Simulation summary

Calculations on ZnSn$_3$S$_4$ in P3m1 with MACE-MPA-0 (machine-learned potential) yield a volume per atom of 31.9 Å^3/atom.
Calculations on hcp calcium (initial space group Cmcm) with GGA-PBEsol yield an electronic density of states near the Fermi level (within about 0.2 eV) of 1.182 states/eV per atom, a direction-averaged Drude plasma frequency of 3.195 eV, a ħω_p,ab of 2.844 eV, an intraband plasma energy for polarisation parallel to the c axis of 3.801 eV, an orientation-averaged ρλ product of 21.93 10⁻¹⁶ Ω m² and a product of resistivity and electron mean free path in the ab plane of 27.16 10⁻¹⁶ Ω m².